First-principles data

Q: What does PBE give for SrY4In5 in P4/mmm?
A: The mean atomic volume is 28.1 A^3/atom.